DFT results

When orthorhombic Ni₂Mo (Immm) (at the lattice parameters of MoPt₂) is calculated with DFT (r2SCAN), the mean distance to the nearest neighbour is 2.746 Å and the mean distance from the Ni site to its 12 nearest neighbours is 2.776 Å.